First-principles data

- bare Ir(111), surface Ir atom (bonded to 9 Ir, and to Cl and Ti of the adsorbate; 0.1 Å above the adsorbate-free surface's top heavy atom) beside intact adsorbed TiCl4, coverage 0.98 per nm²: RPBE ΔSCF on r2SCAN+rVV10 geometries (remark: its lab check passed, but had no case like this) iridium 4f7/2 electron binding energy below the Fermi level after calibration against a single experimental peak 60.56 eV, ΔBE(Ir 4f7/2) vs. the substrate peak -0.25 eV